Relaxed structures from a DFT study of these cases:
- the sublimation Zr2(C8H20N2Si)4(s) → Zr2(C8H20N2Si)4(g) (C8H20N2Si has SMILES CC(C)[N-][Si](C)(C)[N-]C(C)C); molecular crystal
- the sublimation 1/2 Zr2(C8H20N2Si)4(s) → ZrC16H40N4Si2(g) (C8H20N2Si has SMILES CC(C)[N-][Si](C)(C)[N-]C(C)C); molecular crystal
- solid Zr2(C8H20N2Si)4 (C8H20N2Si has SMILES CC(C)[N-][Si](C)(C)[N-]C(C)C); molecular crystal
- gaseous Zr2(C8H20N2Si)4 (C8H20N2Si has SMILES CC(C)[N-][Si](C)(C)[N-]C(C)C)
- gaseous ZrC16H40N4Si2, the monomer of Zr2(C8H20N2Si)4 (C8H20N2Si has SMILES CC(C)[N-][Si](C)(C)[N-]C(C)C)

They can include metastable forms, forms that only their symmetry keeps from distorting, and reference structures, such as a clean host or a free molecule. Many lattices were held, and may come from another functional.

The crystal (Zr2(C8H20N2Si)4), relaxed in rev-vdW-DF2 with the lattice free:
{"group": "P2_1/c", "cell": {"a": 9.755, "b": 46.56, "c": 11.55, "beta": 123.33}, "sites": [["C", "4e", 0.0248, 0.6886, 0.2326], ["C", "4e", 0.0264, 0.1282, 0.5368], ["C", "4e", 0.0727, 0.036, 0.5811], ["C", "4e", 0.0913, 0.1376, 0.6858], ["C", "4e", 0.105, 0.6968, 0.3855], ["C", "4e", 0.1115, 0.2462, 0.0047], ["C", "4e", 0.1231, 0.5035, 0.8289], ["C", "4e", 0.1307, 0.5682, 0.4001], ["C", "4e", 0.1451, 0.692, 0.941], ["C", "4e", 0.1539, 0.0206, 0.0073], ["C", "4e", 0.1566, 0.7284, 0.4074], ["C", "4e", 0.1578, 0.1062, 0.1305], ["C", "4e", 0.1726, 0.1207, 0.256], ["C", "4e", 0.2013, 0.0461, 0.9526], ["C", "4e", 0.2417, 0.1192, 0.783], ["C", "4e", 0.2908, 0.5714, 0.1701], ["C", "4e", 0.3, 0.6254, 0.4885], ["C", "4e", 0.3069, 0.1142, 0.1264], ["C", "4e", 0.3296, 0.2139, 0.2718], ["C", "4e", 0.3399, 0.5663, 0.0661], ["C", "4e", 0.3435, 0.2118, 0.8942], ["C", "4e", 0.3453, 0.0378, 0.9404], ["C", "4e", 0.346, 0.1859, 0.9777], ["C", "4e", 0.365, 0.686, 0.7558], ["C", "4e", 0.3721, 0.7168, 0.8063], ["C", "4e", 0.3833, 0.6418, 0.0303], ["C", "4e", 0.4265, 0.5416, 0.7479], ["C", "4e", 0.4345, 0.0846, 0.5993], ["C", "4e", 0.4419, 0.5744, 0.7529], ["C", "4e", 0.4422, 0.5386, 0.1064], ["C", "4e", 0.4671, 0.1713, 0.6547], ["C", "4e", 0.4899, 0.6852, 0.3807], ["H", "4e", 0.0004, 0.6654, 0.2167], ["H", "4e", 0.0045, 0.5272, 0.0245], ["H", "4e", 0.0059, 0.6052, 0.9759], ["H", "4e", 0.0181, 0.2455, 0.8924], ["H", "4e", 0.0191, 0.0117, 0.277], ["H", "4e", 0.0442, 0.0257, 0.0078], ["H", "4e", 0.0509, 0.7425, 0.3397], ["H", "4e", 0.0526, 0.705, 0.8525], ["H", "4e", 0.056, 0.5516, 0.4081], ["H", "4e", 0.0661, 0.2395, 0.5526], ["H", "4e", 0.0664, 0.1161, 0.2626], ["H", "4e", 0.0677, 0.5747, 0.2906], ["H", "4e", 0.0828, 0.6404, 0.0412], ["H", "4e", 0.0922, 0.2, 0.3343], ["H", "4e", 0.0957, 0.6862, 0.0038], ["H", "4e", 0.1065, 0.6944, 0.198], ["H", "4e", 0.1219, 0.1314, 0.5146], ["H", "4e", 0.1221, 0.0568, 0.5744], ["H", "4e", 0.1268, 0.0014, 0.9424], ["H", "4e", 0.1327, 0.1602, 0.6977], ["H", "4e", 0.1606, 0.0826, 0.1459], ["H", "4e", 0.1765, 0.0211, 0.641], ["H", "4e", 0.181, 0.1442, 0.2496], ["H", "4e", 0.1819, 0.5037, 0.7705], ["H", "4e", 0.2089, 0.0963, 0.7732], ["H", "4e", 0.2091, 0.5543, 0.1639], ["H", "4e", 0.2097, 0.7351, 0.5155], ["H", "4e", 0.2112, 0.0053, 0.4329], ["H", "4e", 0.2192, 0.684, 0.4447], ["H", "4e", 0.2225, 0.2436, 0.5196], ["H", "4e", 0.2247, 0.6341, 0.3823], ["H", "4e", 0.2269, 0.213, 0.792], ["H", "4e", 0.2276, 0.5921, 0.1522], ["H", "4e", 0.247, 0.063, 0.0323], ["H", "4e", 0.2479, 0.5581, 0.4285], ["H", "4e", 0.2488, 0.7321, 0.3818], ["H", "4e", 0.2511, 0.7271, 0.7433], ["H", "4e", 0.2536, 0.7057, 0.0058], ["H", "4e", 0.2546, 0.0151, 0.1137], ["H", "4e", 0.2798, 0.2257, 0.3236], ["H", "4e", 0.2834, 0.1132, 0.3526], ["H", "4e", 0.2991, 0.1255, 0.8918], ["H", "4e", 0.3045, 0.1034, 0.0406], ["H", "4e", 0.3125, 0.1376, 0.1144], ["H", "4e", 0.313, 0.0748, 0.5567], ["H", "4e", 0.314, 0.0192, 0.8712], ["H", "4e", 0.334, 0.1218, 0.757], ["H", "4e", 0.3394, 0.6877, 0.65], ["H", "4e", 0.3429, 0.1666, 0.9212], ["H", "4e", 0.3437, 0.5339, 0.6409], ["H", "4e", 0.3469, 0.6326, 0.0976], ["H", "4e", 0.3476, 0.6436, 0.5618], ["H", "4e", 0.3591, 0.232, 0.9497], ["H", "4e", 0.3731, 0.1831, 0.6611], ["H", "4e", 0.3759, 0.5347, 0.8084], ["H", "4e", 0.376, 0.1931, 0.3248], ["H", "4e", 0.3775, 0.5204, 0.1168], ["H", "4e", 0.3805, 0.0557, 0.8995], ["H", "4e", 0.3884, 0.6814, 0.3946], ["H", "4e", 0.4009, 0.5715, 0.2768], ["H", "4e", 0.406, 0.6145, 0.4977], ["H", "4e", 0.4099, 0.717, 0.9155], ["H", "4e", 0.4204, 0.1081, 0.5958], ["H", "4e", 0.421, 0.108, 0.2238], ["H", "4e", 0.4228, 0.5841, 0.0806], ["H", "4e", 0.4262, 0.1706, 0.5448], ["H", "4e", 0.4314, 0.6243, 0.9979], ["H", "4e", 0.434, 0.2265, 0.2867], ["H", "4e", 0.4412, 0.0416, 0.2924], ["H", "4e", 0.4449, 0.2104, 0.8781], ["H", "4e", 0.4528, 0.0313, 0.7081], ["H", "4e", 0.4531, 0.0317, 0.0429], ["H", "4e", 0.4619, 0.7297, 0.7986], ["H", "4e", 0.4662, 0.7057, 0.3249], ["H", "4e", 0.4716, 0.5328, 0.0301], ["H", "4e", 0.4733, 0.1491, 0.6904], ["H", "4e", 0.4765, 0.0785, 0.5315], ["H", "4e", 0.4851, 0.6568, 0.0937], ["H", "4e", 0.4875, 0.6679, 0.3146], ["H", "4e", 0.4921, 0.5804, 0.69], ["N", "4e", 0.0012, 0.1139, 0.9971], ["N", "4e", 0.0034, 0.6891, 0.4384], ["N", "4e", 0.0359, 0.6361, 0.7791], ["N", "4e", 0.0608, 0.0581, 0.8241], ["N", "4e", 0.2009, 0.5672, 0.9202], ["N", "4e", 0.203, 0.1848, 0.9884], ["N", "4e", 0.232, 0.6689, 0.7454], ["N", "4e", 0.2812, 0.5884, 0.6936], ["Si", "4e", 0.0483, 0.5404, 0.8372], ["Si", "4e", 0.1621, 0.209, 0.0827], ["Si", "4e", 0.1777, 0.5993, 0.5217], ["Si", "4e", 0.2039, 0.6601, 0.8767], ["Zr", "4e", 0.0009, 0.6588, 0.5694], ["Zr", "4e", 0.1035, 0.5921, 0.7414]]}

A free molecule (32 C, 80 H, 8 N, 4 Si and 2 Zr atoms), relaxed in rev-vdW-DF2:
126
pbc="F F F"
H -0.248 -2.948 -5.468
H -1.966 -2.599 -5.186
H -1.001 -3.41 -3.921
H -0.245 0.767 -4.848
H -1.397 -0.171 -5.836
H 0.346 -0.519 -5.93
H 5.315 -1.047 -3.111
H 6.202 -1.267 -1.581
H 5.005 0.045 -1.739
H 3.744 -4.107 -1.546
H 5.447 -3.666 -1.237
H 4.781 -3.532 -2.878
H -5.338 0.874 3.012
H -5.147 -0.644 3.919
H -4.768 -0.595 2.181
H -2.251 1.378 5.127
H -3.616 0.344 5.623
H -3.927 1.916 4.852
H -1.159 5.525 1.921
H 0.146 5.856 0.757
H 0.283 4.485 1.898
H -2.626 4.227 -1.307
H -1.705 5.743 -1.091
H -2.935 5.273 0.105
H 0.398 -5.265 0.351
H 2.156 -5.532 0.246
H 1.293 -4.714 -1.091
H 1.77 -2.632 2.679
H 2.444 -4.277 2.505
H 0.681 -4.039 2.575
H -0.749 -0.293 4.455
H 0.564 -0.31 5.661
H 0.713 -1.275 4.165
H 1.083 3.039 4.02
H 0.722 2.22 5.567
H -0.53 2.341 4.293
H -2.598 1.561 -1.189
H -3.435 0.768 -2.55
H -1.658 0.834 -2.517
H -4.709 -0.731 -1.067
H -3.952 0.025 0.365
H -3.906 -1.74 0.159
H 0.696 1.364 -2.927
H 0.943 3.125 -2.974
H -0.363 2.441 -1.971
H 3.143 1.138 -2.329
H 3.813 1.942 -0.892
H 3.338 2.915 -2.306
H -1.501 -0.951 -3.528
H 4.128 -1.858 -0.404
H -2.717 -0.605 3.599
H -0.289 3.854 -0.49
H 2.609 -3.143 0.362
H 2.092 0.776 4.048
H -2.503 -1.427 -1.904
H 1.602 3.137 -0.588
H 3.011 0.239 -4.685
H 2.553 -0.975 -5.907
H 4.075 -1.153 -5.017
H 1.715 -3.741 -5.179
H 1.675 -4.325 -3.497
H 3.231 -3.999 -4.303
H -2.089 4.076 3.874
H -3.864 3.894 3.931
H -3.136 5.06 2.816
H -4.724 2.17 0.199
H -4.757 3.901 0.607
H -5.461 2.718 1.725
H -1.539 -3.669 -1.749
H -1.725 -4.703 -0.318
H -3.022 -3.579 -0.76
H -1.586 -3.726 2.415
H -2.785 -2.438 2.179
H -1.176 -2.055 2.856
H 3.783 -0.171 2.641
H 4.292 0.001 0.948
H 3.048 -1.202 1.399
H 2.258 3.635 1.557
H 3.834 2.928 1.115
H 3.23 2.782 2.774
N 0.525 -1.283 -3.198
N 2.792 -1.599 -1.979
N -2.565 1.115 2.433
N -1.581 2.879 0.815
N 0.656 -2.434 0.216
N 0.74 0.835 2.422
C -0.976 -2.637 -4.704
C -0.468 -0.235 -5.245
C 5.225 -0.995 -2.014
C 4.544 -3.401 -1.811
C -4.711 -0.026 3.117
C -3.258 1.041 4.847
C -0.415 5.052 1.264
C -2.149 4.883 -0.563
C 1.347 -4.824 0.003
C 1.622 -3.61 2.197
C 0.344 -0.325 4.581
C 0.545 2.196 4.479
C -2.552 0.711 -1.892
C -3.851 -0.781 -0.376
C 0.668 2.284 -2.315
C 3.068 2.036 -1.697
C -0.623 -1.263 -4.114
C 4.137 -1.952 -1.506
C -3.266 0.346 3.477
C -1.076 4.127 0.231
C 1.596 -3.466 0.67
C 0.997 0.863 3.872
C -2.537 -0.623 -1.145
C 1.646 2.182 -1.146
C 3.023 -0.836 -4.92
C 2.195 -3.647 -4.193
C -3.004 4.061 3.263
C -4.627 2.89 1.026
C -1.928 -3.697 -0.719
C -1.71 -2.671 2.117
C 3.422 -0.187 1.598
C 2.923 2.773 1.714
N -1.326 -0.763 -0.266
N 1.274 1.066 -0.213
Si 2.142 -1.856 -3.596
Si -2.96 2.751 1.905
Si -1.07 -2.411 0.364
Si 2.087 1.119 1.36
Zr 0.99 -0.919 -1.187
Zr -0.916 0.946 1.166

A free molecule (32 C, 80 H, 8 N, 4 Si and 2 Zr atoms), relaxed in rev-vdW-DF2:
126
pbc="F F F"
H 0.338 -1.498 -5.723
H 2.057 -1.707 -5.307
H 1.135 -0.323 -4.654
H 1.487 -4.093 -4.467
H -0.236 -3.843 -4.823
H 0.271 -4.305 -3.175
H -5.256 -2.048 -2.473
H -6.19 -0.697 -1.784
H -4.924 -1.492 -0.814
H -3.899 1.036 -4.195
H -5.583 0.94 -3.61
H -4.851 -0.453 -4.436
H 5.249 2.064 2.474
H 4.852 3.755 2.083
H 4.5 2.461 0.909
H 2.2 2.848 4.574
H 3.376 4.106 4.103
H 3.95 2.512 4.637
H 0.219 -3.497 4.8
H -0.208 -1.798 4.447
H 1.268 -2.173 5.365
H 3.177 -3.578 2.407
H 2.286 -4.533 3.625
H 3.303 -3.169 4.139
H -1.517 1.592 -4.412
H -0.576 3.1 -4.283
H -2.345 3.176 -4.49
H -1.782 3.991 -0.814
H -2.541 4.588 -2.317
H -0.769 4.538 -2.177
H -1.562 1.787 4.76
H -0.397 3.093 5.101
H 0.187 1.448 4.708
H -1.635 3.823 1.576
H -1.446 4.528 3.206
H -2.627 3.226 2.934
H 2.766 -1.75 0.32
H 3.54 -2.226 -1.212
H 1.769 -2.308 -1.049
H 4.729 -0.043 -1.363
H 3.984 0.44 0.188
H 3.852 1.5 -1.232
H -0.705 -4.257 0.58
H 0.551 -2.995 0.532
H -0.632 -3.128 -0.795
H -3.049 -2.579 -0.397
H -3.63 -2.008 1.182
H -3.094 -3.695 0.998
H 1.555 -2.166 -2.995
H -4.174 0.712 -1.689
H 2.446 3.24 2.074
H 0.731 -3.061 2.485
H -2.714 2.17 -2.291
H 0.432 3.049 2.8
H 2.513 -0.318 -2.395
H -1.311 -2.431 2.127
H -2.756 -3.937 -2.283
H -2.381 -4.302 -3.985
H -3.941 -3.572 -3.56
H -1.772 -2.147 -5.981
H -2.013 -0.418 -5.62
H -3.404 -1.534 -5.672
H 2.076 0.275 5.606
H 3.84 0.537 5.575
H 3.197 -1.11 5.663
H 4.908 -0.983 1.803
H 5.039 -1.776 3.392
H 5.541 -0.084 3.203
H 1.776 1.536 -3.879
H 1.586 3.265 -3.532
H 3.017 2.408 -2.94
H 2.372 3.43 -0.105
H 0.704 3.367 0.54
H 1.08 4.377 -0.872
H -4.108 0.538 0.492
H -2.971 1.816 -0.035
H -3.863 1.985 1.492
H -2.054 -0.902 3.941
H -3.601 -1.073 3.07
H -3.208 0.444 3.893
N -0.472 -1.687 -2.969
N -2.793 -0.676 -2.397
N 2.566 1.196 2.448
N 1.762 -1.261 2.682
N -0.733 1.695 -1.84
N -0.604 1.364 2.138
C 1.076 -1.39 -4.915
C 0.543 -3.702 -4.056
C -5.19 -1.159 -1.826
C -4.646 0.373 -3.737
C 4.51 2.713 1.978
C 3.16 3.026 4.068
C 0.628 -2.507 4.535
C 2.615 -3.518 3.352
C -1.526 2.616 -4.009
C -1.697 4.007 -1.911
C -0.581 2.202 4.479
C -1.627 3.593 2.652
C 2.658 -1.723 -0.781
C 3.856 0.45 -0.905
C -0.501 -3.21 0.3
C -2.891 -2.656 0.69
C 0.695 -2.222 -3.682
C -4.168 -0.154 -2.376
C 3.121 2.547 2.609
C 1.406 -2.583 3.213
C -1.707 2.586 -2.486
C -0.544 2.561 2.987
C 2.566 -0.283 -1.29
C -1.451 -2.267 1.041
C -2.866 -3.573 -3.316
C -2.35 -1.435 -5.369
C 3.028 -0.115 5.218
C 4.791 -0.829 2.887
C 1.935 2.307 -3.111
C 1.305 3.417 -0.382
C -3.351 1.261 0.838
C -2.778 -0.379 3.299
N 1.331 0.403 -0.777
N -1.146 -0.828 0.736
Si -2.134 -1.845 -3.538
Si 3.049 -0.248 3.334
Si 0.95 1.972 -1.536
Si -1.974 0.371 1.764
Zr -0.964 -0.338 -1.452
Zr 1.006 0.241 1.443

A free molecule (16 C, 40 H, 4 N, 2 Si and 1 Zr atoms), relaxed in rev-vdW-DF2:
63
pbc="F F F"
H 0.912 4.021 1.205
H 2.468 4.124 0.337
H 2.074 2.674 1.303
H -0.007 3.386 -2.431
H 1.266 4.517 -1.894
H -0.299 4.478 -1.049
H -4.352 0.156 -0.796
H -4.985 -1.238 0.12
H -3.458 -1.385 -0.796
H -3.572 0.98 2.836
H -5.033 0.11 2.289
H -4.471 1.543 1.399
H 4.101 -1.025 1.886
H 3.822 -0.477 3.561
H 3.217 0.492 2.187
H 1.326 -3.293 3.13
H 2.668 -2.695 4.147
H 2.995 -3.275 2.497
H 0.585 0.115 -3.375
H 1.016 -1.133 -4.584
H 2.156 -0.721 -3.269
H -1.143 -2.415 -4.033
H -1.582 -1.176 -2.822
H -1.478 -2.892 -2.342
H 1.811 2.251 -1.139
H -3.042 -1.16 1.649
H 1.383 -0.789 3.294
H 0.973 -2.875 -2.797
H -2.633 1.937 -2.104
H -2.55 3.626 -1.537
H -3.843 2.557 -0.952
H -1.529 4.282 1.289
H -1.343 2.987 2.5
H -2.961 3.417 1.884
H 3.806 -1.09 -0.904
H 4.241 -2.633 -0.12
H 3.6 -2.634 -1.776
H 2.119 -4.664 0.648
H 1.309 -4.604 -0.933
H 0.382 -4.266 0.55
N 0.007 1.79 -0.211
N -1.994 0.36 0.682
N 1.396 -1.29 1.271
N 0.575 -1.533 -1.212
C 1.655 3.442 0.635
C 0.458 3.852 -1.55
C -4.065 -0.708 -0.176
C -4.134 0.648 1.95
C 3.377 -0.533 2.555
C 2.269 -2.726 3.12
C 1.093 -0.854 -3.52
C -1.025 -2.117 -2.979
C 1.009 2.789 -0.594
C -3.273 -0.251 1.058
C 2.053 -1.309 2.58
C 0.448 -1.912 -2.616
C -2.776 2.593 -1.231
C -1.904 3.294 1.603
C 3.514 -2.146 -0.79
C 1.358 -4.126 0.061
Si -1.696 2.039 0.211
Si 1.757 -2.296 -0.131
Zr -0.052 -0.215 0.228

A free molecule (16 C, 40 H, 4 N, 2 Si and 1 Zr atoms), relaxed in rev-vdW-DF2:
63
pbc="F F F"
H 2.563 1.797 -1.549
H 2.632 3.518 -2.033
H 1.48 2.406 -2.828
H 0.809 3.595 1.285
H 2.254 4.194 0.417
H 2.145 2.477 0.906
H -2.737 -2.292 0.034
H -4.498 -2.011 0.095
H -3.411 -1.095 1.178
H -3.457 -0.237 -3.074
H -4.554 -1.471 -2.399
H -2.796 -1.787 -2.5
H -1.721 0.467 3.222
H -1.423 -0.227 4.841
H -1.773 -1.303 3.455
H 2.034 0.76 3.657
H 0.85 0.96 4.981
H 0.544 1.694 3.378
H 3.099 -0.66 -2.19
H 3.644 -2.292 -2.68
H 3.899 -1.725 -1.007
H 0.705 -1.193 -2.981
H -0.102 -2.673 -2.39
H 1.283 -2.797 -3.514
H 0.333 3.868 -1.143
H -4.144 0.328 -0.726
H 0.657 -1.312 3.99
H 1.963 -3.324 -1.164
H -2.676 2.116 -3.549
H -1.083 1.319 -3.664
H -1.192 3.079 -3.393
H -2.411 4.134 -0.71
H -2.782 2.989 0.607
H -3.796 3.034 -0.862
H 3.658 -0.463 1.577
H 3.423 -1.514 3
H 4.051 -2.202 1.488
H 0.13 -3.85 1.524
H 1.236 -3.741 2.92
H 1.846 -4.315 1.355
N -0.005 1.847 -0.619
N -2.036 0.19 -0.765
N 0.415 -0.66 1.991
N 1.248 -1.509 -0.353
C 1.958 2.662 -1.87
C 1.567 3.34 0.53
C -3.515 -1.519 0.167
C -3.556 -1.014 -2.302
C -1.259 -0.379 3.762
C 0.961 0.813 3.895
C 3.202 -1.706 -1.858
C 0.873 -2.237 -2.659
C 0.904 2.977 -0.802
C -3.35 -0.43 -0.897
C 0.233 -0.453 3.426
C 1.827 -2.262 -1.462
C -1.651 2.107 -3.145
C -2.762 3.113 -0.487
C 3.341 -1.467 1.9
C 1.157 -3.596 1.83
Si -1.643 1.828 -1.283
Si 1.577 -1.826 1.351
Zr -0.167 -0.074 0.097
